Simulation summary

formula	case	theory	remark	core-level Si 2p3/2 binding energy (from the vacuum level of the adsorbate-free surface, calibrated to one measured line) [eV]	core-level Si 2p3/2 binding-energy shift (relative to the substrate's own line) [eV]
Si(100)-(2×1), with one Cl on each dimer atom	surface Si atom (bonded to 3 Si, and to C of the adsorbate; 1.9 Å below the adsorbate-free surface's top heavy atom) beside reacted AlMe2Cl (split into CH3AlCl2 (with Cl from the slab, with no bond to the surface) and CH3 (on Si)), coverage 0.85 per nm²	PBEsol ΔSCF on r2SCAN+rVV10 geometries	its lab check passed, but had no case like this; other products may be lower	105.19	0.18